Q: What does DFT (PBEsol) give for a single bismuth atom on the (110) face of niobium (remark: the same calculation in r2SCAN+rVV10 missed its lab check on metal adatoms)?
A: The atomic adsorption energy with respect to the isolated atom (negative means binding) is -4.303 eV.

Q: What does DFT (PBEsol) give for an isolated W adatom on Cu(100) whose top layer contains Ru at a fraction of 1/4 (remark: the same calculation in r2SCAN+rVV10 missed its lab check on metal adatoms; a lower site may have been missed; the adatom is metastable, as it's lower once it enters or rearranges the surface; the added element's arrangement is assumed)?
A: The atomic adsorption energy with respect to the isolated atom (negative means binding) is -6.466 eV.

Task: estimate the r2SCAN+rVV10 result for an individual gold atom adsorbed on the (110) surface of tantalum under an equibiaxial compressive strain of 1.5% (remark: this method missed its lab check on metal adatoms).
Answer: atomic adsorption energy with respect to the isolated atom (negative means binding) -4.783 eV

Task: estimate the RPBE result for an isolated Cu atom on Rh(111) precovered with 1/4 monolayer of O (remark: the same calculation in r2SCAN+rVV10 missed its lab check on metal adatoms; the added element's arrangement is assumed).
Answer: atomic adsorption energy with respect to the isolated atom (negative means binding) -2.394 eV

Task: estimate the DFT (PBEsol) result for a single Mg adatom on Au(111) (remark: the same calculation in r2SCAN+rVV10 missed its lab check on metal adatoms).
Answer: atomic adsorption energy with respect to the isolated atom (negative means binding) -2.194 eV

Task: estimate the DFT (PBEsol) result for a single titanium atom on the (110) face of silver (remark: the same calculation in r2SCAN+rVV10 missed its lab check on metal adatoms; the adatom is metastable, as it's lower once it enters or rearranges the surface).
Answer: atomic adsorption energy with respect to the isolated atom (negative means binding) -3.875 eV